Computed values

## polar dissociation of an isolated NbF5 molecule to NbF4⁺ and F⁻ by electron impact
PBE0-D3(BJ)//ωB97X-D3(BJ) results
remark: not checked against measurements
thermochemical threshold energy at 0 K: 10.15 eV

## gas-phase dissociative ionization e⁻ + Co(CO)2(NO)(CNMe) → Co(CO)(NO)(CNMe) + CO⁺ + 2 e⁻, CNMe: methyl isocyanide
r²SCAN-D4//ωB97X-D3(BJ) results
remark: not checked against measurements
thermochemical threshold energy at 0 K: 15.73 eV

## gas-phase dissociative electron attachment e⁻ + Al(acac)2 → Al(acac) + acac⁻, acac: acetylacetonato
B2GP-PLYP-D3(BJ)//ωB97X-D3(BJ) results
remark: not checked against measurements
thermochemical threshold energy at 0 K: 1.99 eV

## gas-phase dissociative ionization e⁻ + TaO(OMe)2 → TaO(OMe)⁺ + OCH3 + 2 e⁻
B2GP-PLYP-D3(BJ)//ωB97X-D3(BJ) results
remark: not checked against measurements
thermochemical threshold energy at 0 K: 12.23 eV